First-principles data

[PBEsol on HSE06 geometries] diamond cubic elemental silicon, Ir_Si, charge 0, spin 1/2, about C3v symmetry, nucleus: Si with 4 Si at 2.36 Å, 7.79 Å from the atom with the most spin, mean of 3 alike (remark: rough, as it's sensitive to the k-mesh; the isotropic part lacks core polarization): isotropic ²⁹Si hyperfine coupling a = -0.72 MHz, axial ²⁹Si hyperfine coupling b (A∥ = a + 2b) = -1.04 MHz
[PBEsol on HSE06 geometries] 4H-carborundum, V_Si-As_Si complex, 4H polytype, charge -1, spin 1, on the quasi-cubic site of Si and the quasi-cubic site of Si, about C1 symmetry, nucleus: Si with 4 C at 1.83 to 1.90 Å, 1.83 Å from the atom with the most spin, the lower in isotropic coupling's size of 2 such (remark: the isotropic part lacks core polarization): isotropic ²⁹Si hyperfine coupling a = 11.9 MHz, axial ²⁹Si hyperfine coupling b (A∥ = a + 2b) = 0.08 MHz
[PBEsol on HSE06 geometries] disilicon dinitride oxide (Si2N2O) in Cmc21, V_N-F_O complex, charge -1, spin 1/2, about C1 symmetry, nucleus: Si with 1 F at 1.68 Å, 2 N at 1.82 Å and 1 Si at 2.51 Å, with the most spin (remark: the isotropic part lacks core polarization): isotropic ²⁹Si hyperfine coupling a = -276 MHz, axial ²⁹Si hyperfine coupling b (A∥ = a + 2b) = -25.2 MHz
[HSE06 hybrid DFT] alpha-quartz SiO2 in P3221, C on O's site next to Sn on Si's site, charge +1, spin 1/2, about C1 symmetry, nucleus: Si with 4 O at 1.60 to 1.68 Å, 2.87 Å from the atom with the most spin (remark: this charge is never the stable one; the isotropic part lacks core polarization): isotropic ²⁹Si hyperfine coupling a = -17.4 MHz, axial ²⁹Si hyperfine coupling b (A∥ = a + 2b) = -2.20 MHz
[HSE06 hybrid DFT] beta-trisilicon tetranitride, P_Si, charge 0, spin 1/2, about C1 symmetry, nucleus: Si with 4 N at 1.73 to 1.79 Å, 2.59 Å from the atom with the most spin (remark: this charge is never the stable one; the isotropic part lacks core polarization): isotropic ²⁹Si hyperfine coupling a = 0.97 MHz, axial ²⁹Si hyperfine coupling b (A∥ = a + 2b) = -8.42 MHz
[DD-PBE0 on HSE06 geometries] zinc-blende SiGe in F-43m, P on Si's site next to a vacancy of Si, an ordered alloy, charge 0, spin 1/2, about C1 symmetry, nucleus: Si with 4 Ge at 2.40 to 2.49 Å, 5.81 Å from the atom with the most spin (remark: the ground state is unsure; the isotropic part lacks core polarization): isotropic ²⁹Si hyperfine coupling a = -25.8 MHz, axial ²⁹Si hyperfine coupling b (A∥ = a + 2b) = -4.91 MHz
[PBEsol on HSE06 geometries] alpha-aluminum(III) oxide, H_i-Si_Al complex, charge -1, spin 1/2, about C3 symmetry, nucleus: Si with 1 H at 1.41 Å and 3 O at 1.80 Å, part of the defect and with the most spin (remark: the isotropic part lacks core polarization): isotropic ²⁹Si hyperfine coupling a = -2015 MHz, axial ²⁹Si hyperfine coupling b (A∥ = a + 2b) = -47.7 MHz
[DD-PBE0 on HSE06 geometries] hafnium(IV) silicate (HfSiO4) in I41/amd, H_i-V_O complex, charge -2, spin 1/2, about C1 symmetry, nucleus: Si with 4 O at 1.58 to 1.64 Å, 3.23 Å from the atom with the most spin (remark: the isotropic part lacks core polarization): isotropic ²⁹Si hyperfine coupling a = -13.9 MHz, axial ²⁹Si hyperfine coupling b (A∥ = a + 2b) = -1.01 MHz
[DD-PBE0 on HSE06 geometries] monoclinic HfO2 in P21/c, N on O's site next to Si on Hf's site, charge +2, spin 1/2, on the O site with 3 Hf at a mean 2.08 Å, about C1 symmetry, nucleus: Si with 4 O at 1.71 to 1.78 Å and 1 N at 1.82 Å, part of the defect, 1.82 Å from the atom with the most spin (remark: the isotropic part lacks core polarization): isotropic ²⁹Si hyperfine coupling a = 24.7 MHz, axial ²⁹Si hyperfine coupling b (A∥ = a + 2b) = -0.77 MHz